{"compound": "amorphous InGaZnO4 with a low mass density of 5.53 g cm⁻³", "system": "O atom (neighbours Ga at 1.85 Å (which has 4 O), Ga at 1.87 Å (4 O), In at 2.21 Å (5 O); 2.94 Å from the defect) at an O vacancy (charge 0; the missing O was bonded to 2 In and 1 Ga; nearest metals Ga at 1.8 Å, In at 1.8 Å, In at 2.7 Å, Ga at 2.9 Å and Zn at 3.3 Å)", "method": "LAK on r2SCAN geometries", "remark": "such values missed their lab check; a learned potential made the glass", "¹⁷O quadrupole coupling constant (C_Q) [MHz]": 4.31, "EFG tensor asymmetry": 0.74}